Simulation summary

beta-Ga2O3, As_Ga, octahedrally coordinated Ga site, q = +2, defect density 1e20 cm⁻³, without phonon-carrier scattering, orientation-averaged
functional: r²SCAN + T-matrix and Boltzmann transport
remark: this method missed its lab check on dopants that give free carriers
LTC at 300 K with the defect modelled solely by its mass difference ΔM: 18.7 W m-1 K-1